Simulation summary

- amorphous HfO2 with 6.7 OH/nm², reaction [C6H5N]H* + Hf(NMe2)4 → [C6H5N]Hf(NMe2)3* + HNMe2 (Hf(NMe2)4 = tetrakis(dimethylamido)hafnium) at a full inhibitor layer of aniline (bound by aniline + OH* → C6H6N* + H2O; 4.2 per nm²), 1.19 nm² supercell: r2SCAN+rVV10 (remark: an unconfirmed saddle; one patch of a glass that a learned potential made) d_short(H-N) of the reacting pairs at the TS 1.27 angstrom, TS H···N distance, longer reacting contact 1.36 angstrom, d_short(Hf-N) of the reacting pairs at the TS 2.22 angstrom, TS Hf···N distance, longer reacting contact 3.74 angstrom
- bare Ru(0001), reaction [C4H9N]H* + HfCp(NMe2)3 → [C4H9N]Hf(C5H5)(NMe2)2* + HNMe2 (HfCp(NMe2)3 = (cyclopentadienyl)tris(dimethylamido)hafnium) at a full inhibitor layer of butylamine (bound by BuNH2 → C4H10N* + ½ H2; 2.5 per nm²), 1.57 nm² cell: r2SCAN+rVV10 (remark: an unconfirmed saddle) d_short(H-N) of the reacting pairs at the TS 1.04 angstrom, TS H···N distance, longer reacting contact 1.85 angstrom, d_short(Hf-N) of the reacting pairs at the TS 2.35 angstrom, TS Hf···N distance, longer reacting contact 3.16 angstrom
- amorphous SiO2 with 4.1 OH per nm², reaction O-H* + Mo(NtBu)2(NMe2)2 → O-Mo(NtBu)2(NMe2)* + HNMe2 (Mo(NtBu)2(NMe2)2 = bis(tert-butylimido)bis(dimethylamido)molybdenum) at a full inhibitor layer of (dimethylamino)trimethylsilane (bound by SiMe3(NMe2) + H* → SiC3H9* + C2H7N; 2.8 per nm²), less one molecule per cell,, 1.45 nm² cell: r2SCAN+rVV10 (remark: one patch of a glass that a learned potential made; the slab has a lower form) length of the reacting H–N bond in the transition-state structure 1.06 angstrom, length of the reacting Mo–O bond in the transition-state structure 3.01 angstrom, length of the reacting O–H bond in the transition-state structure 1.59 angstrom, length of the reacting Mo–N bond in the transition-state structure 2.20 angstrom
- amorphous TiO2 with 4.1 OH per nm², reaction O-H* + Ti(NMe2)4 → O-Ti(NMe2)3* + HNMe2 (Ti(NMe2)4 = tetrakis(dimethylamido)titanium) at a full inhibitor layer of aniline (bound by aniline + OH* → C6H6N* + H2O; 2.7 per nm²), 1.46 nm² cell: r2SCAN+rVV10 (remark: one patch of a glass that a learned potential made) length of the reacting H–N bond in the transition-state structure 1.45 angstrom, length of the reacting Ti–O bond in the transition-state structure 2.48 angstrom, length of the reacting O–H bond in the transition-state structure 1.09 angstrom, length of the reacting Ti–N bond in the transition-state structure 2.06 angstrom
- amorphous Si3N4, surface groups: 4.3 NH2/nm² + 4.3 NH/nm², reaction N-H* + HfCp(NMe2)3 → N-Hf(C5H5)(NMe2)2* + HNMe2 (HfCp(NMe2)3 = (cyclopentadienyl)tris(dimethylamido)hafnium) at a full inhibitor layer of butanal (bound by butanal → C4H8O*; 0.9 per nm²), 1.16 nm² supercell: r2SCAN+rVV10 (remark: one patch of a glass that a learned potential made; the slab has a lower form) d_short(H-N) of the reacting pairs at the TS 1.26 angstrom, TS H···N distance, longer reacting contact 1.34 angstrom, d_short(Hf-N) of the reacting pairs at the TS 2.25 angstrom, TS Hf···N distance, longer reacting contact 2.60 angstrom
- clean tungsten (110) surface, reaction [C4H3N]H* + Hf(NMe2)4 → [C4H3N]Hf(NMe2)3* + HNMe2 (Hf(NMe2)4 = tetrakis(dimethylamido)hafnium) at a full inhibitor layer of pyrrole (bound by pyrrole → C4H4N* + ½ H2; 4.7 per nm²), 1.48 nm² supercell: r2SCAN+rVV10 (remark: an unconfirmed saddle) d_short(H-N) of the reacting pairs at the TS 1.24 angstrom, TS H···N distance, longer reacting contact 1.41 angstrom, d_short(Hf-N) of the reacting pairs at the TS 2.22 angstrom, TS Hf···N distance, longer reacting contact 3.23 angstrom
- monoclinic ZrO2(-111), hydroxylated (4.5 bridging OH per nm²), reaction [C4H10O3P]H* + Hf(NMe2)4 → [C4H10O3P]Hf(NMe2)3* + HNMe2 (Hf(NMe2)4 = tetrakis(dimethylamido)hafnium) at a full inhibitor layer of butylphosphonic acid (bound by BuPO3H2 + OH* → PC4H10O3* + H2O; 4.5 per nm²), 1.33 nm² supercell: r2SCAN+rVV10 (remark: an unconfirmed saddle; the reference layer relaxed to a lower form) length of the reacting H–N bond in the transition-state structure 1.06 angstrom, length of the reacting Hf–O bond in the transition-state structure 3.19 angstrom, length of the reacting O–H bond in the transition-state structure 1.61 angstrom, length of the reacting Hf–N bond in the transition-state structure 2.25 angstrom
- amorphous Al2O3 with 7.2 OH/nm², reaction O-H* + Mo(NtBu)2(NMe2)2 → O-Mo(NtBu)2(NMe2)* + HNMe2 (Mo(NtBu)2(NMe2)2 = bis(tert-butylimido)bis(dimethylamido)molybdenum) at a full inhibitor layer of ethanol (bound by EtOH + OH* → C2H5O* + H2O; 5.4 per nm²), less one molecule per cell,, 1.11 nm² supercell: r2SCAN+rVV10 (remark: one patch of a glass that a learned potential made; the slab has a lower form) length of the reacting H–N bond in the transition-state structure 1.36 angstrom, length of the reacting Mo–O bond in the transition-state structure 2.26 angstrom, length of the reacting O–H bond in the transition-state structure 1.13 angstrom, length of the reacting Mo–N bond in the transition-state structure 2.13 angstrom